Crystal & Space group & System & Method & Remark & Result \\
\hline
gas-phase dissociative electron attachment e⁻ + Rh(C5Me5)(cod) → Rh(C5Me5)⁻ + cod & - & cod: 1,5-cyclooctadiene & ωB97M-V//ωB97X-D3(BJ) & not checked against measurements & thermodynamic energy threshold E_thr at 0 K 3.16 eV \\
electron ionization of gaseous CoCl₂(OH₂) with neutral loss of CoCl₂ to leave H₂O⁺ and 2 free electrons & - & - & r2SCAN-D4//ωB97X-D3(BJ) & not checked against measurements & thermodynamic energy threshold E_thr at 0 K 13.03 eV \\
dissociation of adsorbed AlHCl into AlCl* and H* on Al-terminated θ-CuAl₂(001) & - & - & optB88-vdW//rev-vdW-DF2 & this method puts whole depositions too far uphill & reaction energy E_rxn, non-interacting separate adsorbates 0.38 eV \\
α-cristobalite SiO₂(101) with 4.9 F atoms per nm² & - & ligand transfer F* + AlCl(CH3)2 → Cl* + AlF(CH3)2, which hands Cl to a top Si atom (originally bonded to 3 O and 1 F), 1.63 nm² cell & rev-vdW-DF2//r2SCAN+rVV10 & not checked against measurements; the by-product is still bonded & energy of the adsorbed product state with respect to the separated reactants 0.11 eV; energy of the desorbed gaseous product relative to its adsorbed state 0.12 eV \\
the gas-phase ligand exchange MoOCl4 + Zn(C2H5)2 → MoO(C2H5)Cl3 + Zn(C2H5)Cl & - & - & PW6B95-D3(BJ)//ωB97X-D3(BJ) (ωB97X-V for some structures) & not checked against measurements & enthalpic barrier at 298 K from infinitely separated reactants along the singlet reaction path -31.0 kJ mol⁻¹ \\
C_O in an amorphous-SiO₂ stack between W(110) electrodes carrying 1.8×10¹⁴ additional O per cm² & - & 1.2 Å from the electrode's outer plane at interface 1, at a site bonded to 1 Si + 2 W, 8.8×10¹³ per cm² & PBEsol & one site in one model & Bader electrons gained by the electrode from the defect -0.42; Bader charge of the C atom -1.76 e \\
cubic ZnS & F4̄3m, cubic & shear displacement of 1/2[11̄0] across the (110) slip plane & r²SCAN & not checked against measurements & unstable stacking energy, atoms relaxed only perpendicular to the fault plane 1162 mJ/m²; position of the unstable stacking fault as a fraction of the slip vector (normal relaxation only) 0.5; maximum restoring stress, relaxation along the plane normal only 10.52 GPa \\
diamond-cubic Ge & Fd-3m & Ta on Ge's site, net spin 1 μB at charge 0 and 2 μB at charge -1 & HISS & such values missed their lab check & classical (Franck-Condon) emission energy for radiative electron capture at charge 0 0.55 eV; Franck-Condon photoionization energy for electron release from charge -1 0.61 eV; photon energy of vertical emission on hole capture at charge -1, if radiative 0.45 eV; vertical photoionisation energy for hole release from charge state 0 0.52 eV \\
6-atom Cu cluster on bare Si0.5Ge0.5(100), with buckled dimers (p(2×2)) & - & lowest form found, unreacted with the surface & PBEsol & the same calculation in r2SCAN+rVV10 missed its lab check; an atom lies within the surface; rests on an intact structure that is metastable against reacting with the surface & energy required to detach a single atom from the cluster onto the bare surface as an isolated adatom 0.78 eV \\
the aqueous half-reaction [Co(C6H5O7)(H2O)3] + e⁻ ⇌ [Co(C6H5O7)(H2O)3]⁻ & - & ligand, in any protonation state: citrate & r2SCAN-D4/SMD//B3LYP-D4 with 12 explicit outer waters & the method's mean absolute error on like measurements is 0.30 V & E°_red (vs. SHE) 0.40 V \\
gaseous SnMeI & - & name: iodo(methyl)tin & B2GP-PLYP-D3(BJ)//ωB97X-D3(BJ) & not checked against measurements; probably a little low, as the bonds to iodine come out too short & electron affinity at the fixed neutral geometry 1.13 eV; vertical detachment energy (VDE) of the anion 1.35 eV \\
Al(Me-amd)(CH3)2 adsorbed on Ru(10-11) & - & Me-amd: N,N'-dimethylacetamidinate & detailed balance with unit sticking on optB88-vdW//rev-vdW-DF2 & the same calculation in rev-vdW-DF2 missed its lab check on binding energies; some starts fell apart, so it may be short-lived & log10 k_des(200 °C) in s⁻¹ -8.6; log10 k_des(300 °C) in s⁻¹ -3.2; log10 k_des(400 °C) in s⁻¹ 0.6 \\
gaseous Ti(MeCp)Cl3 & - & name: trichloro(methylcyclopentadienyl)titanium & B2GP-PLYP-D3(BJ)//ωB97X-D3(BJ) & not checked against measurements & IP_vert 9.41 eV; adiabatic IP 8.99 eV; electron affinity at the fixed neutral geometry 1.32 eV; adiabatic electron affinity EA_ad 1.82 eV; vertical detachment energy (VDE) of the anion 2.10 eV \\
near-interfacial oxygen vacancy in the Al₂O₃/GaN(0001) system & - & 1.1 Å into the amorphous Al2O3 from interface 2, the N face, (000-1), of GaN against Al2O3, total charge 0, reaction: among the atoms of the O vacancy + H2, a step that breaks O-Al, Al-O, Al-Al, Al-H and O-H and forms Al-O, Al-H, Al-H, Al-O, Al-H, Al-O and Al-H & HISS & one path at one site in one model; the start differs between HSE06 and r2SCAN; not checked against measurements & energy difference between final and initial states, E_f − E_i -1.82 eV \\
Σ75 (7-51)[11-2] symmetric tilt grain boundary in rock-salt TaC & - & - & PBEsol & not checked against measurements; a lower structure may exist; may depend on the cell's size & interfacial work of separation 3.71 J/m^2 \\
gas-phase reaction CHCCHCCF2 → CHCCCCF2 + H & - & - & ωB97M(2)//PBE0-D3(BJ) & - & ΔH_298K of reaction 344.5 kJ mol⁻¹ \\
w-Al₀.₆₇Sc₀.₃₃N:B with B at 4.17% of cation sites & - & stress-free, one quasi-random Al30Sc16B2N48 cell, uniform polarization reversal through the layered hexagonal structure & PBEsol & the same calculation in r2SCAN+rVV10 missed its lab check; real films switch at far lower fields & forward intrinsic coercive field (maximum-slope estimate from the switching path) 12.2 MV/cm; intrinsic E_c from the steepest slope of the path (backward) 12.5 MV/cm \\
cubic Li₂CdSn & Fm3̄m, cubic & r2SCAN structure & r²SCAN & the lattice has imaginary phonons at 295 K in one or more functionals & ρ₀λ product (constant mean free path approximation) 12.3 ×10⁻¹⁶ Ω m² \\
GeH₃⁺ + CF₃⁻ channel in the electron-impact ion-pair dissociation of gas-phase GeH₃(CF₃) & - & - & ωB97M-V//ωB97X-D3(BJ) & not checked against measurements & thermodynamic energy threshold E_thr at 0 K 9.37 eV \\
non-crystalline In–Ga–Zn oxide with [In]:[Ga]:[Zn] = 1:3:6 & - & O atom (neighbours Ga at 1.82 Å (which has 3 O), Zn at 1.89 Å (4 O), Zn at 1.91 Å (4 O); 2.72 Å from the defect) at an O vacancy (charge +1; the missing O was bonded to 1 Ga and 3 Zn; nearest metals Ga at 1.8 Å, Zn at 1.9 Å, Zn at 2.3 Å, Zn at 2.7 Å and Zn at 3.0 Å) & HSE06 on r2SCAN geometries & a learned potential made the glass; this form is never the stable one in HSE06 & s contribution to the local spin moment in the PAW sphere 0.005 electrons; p component of the local spin magnetization in the PAW sphere 0.063 electrons \\
wet-etch step in which aqueous OH⁻ breaks the Hf-O bond of the HfO₂ cluster model Hf(OH)₃-OHf(OH)₃ & - & 1 further explicit water, etchant at 1 mol/L, hydrolysis & ωB97M-V/SMD//B3LYP-D4 & this method missed its lab check; includes the metal's uptake of water; the metal may hold too few waters; with so few waters the separated reactants lie too high, so the etchant seems too reactive; forms with a further bridge, which can be much lower, were left out & E_el(reactant complex) − E_el(separated reactants) -175.2 kJ mol⁻¹; electronic energy change from isolated reactants to the transition state for hafnium–oxygen bond cleavage -117.1 kJ mol⁻¹; electronic energy ΔE of the product complex referenced to the free reactants -117.8 kJ mol⁻¹ \\
interstitial B at the coincidence interface of Si-terminated CoSi2(111) with β-Si3N4(0001) & - & one solute atom per 0.49 nm², matched at 4:1 surface cells, rotated by 0°, Si3N4 strained by -1.2% and -1.2% & RPBE & not checked against measurements; an idealized interface, with no sites tried inside the Si3N4 & interstitial segregation energy from bulk CoSi₂ at the lowest-energy segregation site (negative if exothermic) -1.16 eV \\
the intermediate in the aqueous cleavage of the Si-Si bond of Si(OH)3-SiH3 (a cluster model of silicon) by HF & - & 2 further explicit waters, etchant at 1 mol/L, associative path; at this point: adduct & B3LYP-D4/C-PCM & - & length of the Si–Si bond to the leaving group 2.353 Å; length of the new Si-F bond 1.777 Å; angle of the new bond relative to the bond to the leaving group 86 deg \\
hexagonal TaSi₂ & P6₂22, hexagonal & Mn at the Si position, rich limits set by the pure elements or spontaneous vacancies, ignoring other compounds & optB86b-vdW on r2SCAN geometries & not checked against measurements & defect formation energy of dissolved Mn, Ta-rich chemical potentials, bulk Mn reference 0.45 eV; defect formation energy of dissolved Mn, Si-rich chemical potentials, bulk Mn reference 1.13 eV \\